DFT results

PBEsol on rescaled r²SCAN geometries gives the H–vacancy complex in Ru in P6₃/mmc (H next to 3 Ru) a binding energy of interstitial H to the vacancy (positive if they attract, without zero-point energy) of 0.50 eV and a binding energy of interstitial H to the vacancy (positive if they attract, with zero-point energy from r2SCAN) of 0.51 eV.
r²SCAN+rVV10 gives a free-standing (110) film of 6 cation layers cut from tetragonal (P42/nmc) Hf0.5Zr0.5O2 (indexed on a 3.6 × 3.6 × 5.2 Å cell, Hf and Zr in alternate planes, with 2 × (O replaced by NH) on each face per 26 Å² cell) (remark: not checked against measurements; it may have no barrier to the lower form; only metastable) a spacing between cation layers 1 and 2 (counted from the surface, mean of both faces) of 2.424 Å, a spacing between cation layers 2 and 3 (counted from the surface, mean of both faces) of 2.562 Å and a spacing between cation layers 3 and 4 (counted from the surface, mean of both faces) of 2.545 Å.
ωB97M-V//PBE0-D3(BJ) gives the gas-phase reaction CH3CH(CH3)NCHCHNC(CH2)CH3 → CH3C(CH2)NCHCHNC(CH3)CH3 + H (remark: not checked against measurements) a reaction enthalpy at 298 K of 321.3 kJ/mol.
DFT-r2SCAN gives Cu substituting for Al at the Σ3 (111)[1-10] symmetric tilt grain boundary in CsCl-type NiAl (substituting for Al 1.8 Å from the boundary plane, one solute atom per 0.57 nm²) (remark: not checked against measurements) a segregation energy from a substitutional site in bulk NiAl (negative if bound) of 0.13 eV.
scalar-relativistic r²SCAN gives the I–Ba pair (neutral atoms, isolated) (lowest electronic state found) an energy of the next electron configuration found above the lowest (1.3 Å apart) of 0.05 eV, an energy of the next electron configuration found above the lowest (1.4 Å apart) of 0.59 eV, an energy of the next electron configuration found above the lowest (1.6 Å apart) of 0.02 eV and an energy of the next electron configuration found above the lowest (1.8 Å apart) of 0.55 eV.
DFT-r2SCAN predicts that an O atom (bonded to 1 In and 3 Zn; 2.66 Å from the defect) at an O vacancy holding one H (charge -1; as H on metal; the missing O was bonded to 1 In and 3 Zn; nearest metals Zn at 1.5 Å, Zn at 1.7 Å, Zn at 1.8 Å, Zn at 2.6 Å and Zn at 2.9 Å) in amorphous In-Zn-O with In:Zn = 1:3 (remark: such values missed their lab check; a learned potential made the glass; metals trap two of the electrons, and in HSE06 such forms are almost never as stable as charge +1) has a quadrupole coupling C_Q of ¹⁷O of -2.51 MHz and a field-gradient asymmetry η of 0.80.
ωB97M-V//ωB97X-D3(BJ) predicts that the reactant-side complex (gas-phase silylation, CuCl + SiH₄ → Cu(SiH₃) + HCl) (singlet) (remark: not checked against measurements) has an enthalpy at 298 K relative to the separated reactants of -85.1 kJ/mol.
DD-PBE0 on r²SCAN geometries gives one Bi atom dissolved in the fluorosilicate dielectric (SiOF) with 7% F (charge +1, Fermi level at mid-gap, mean over cells' lowest sites) (remark: not checked against measurements; the glass is a bond-switching model) a solution energy (against a free Bi atom) of -0.01 eV.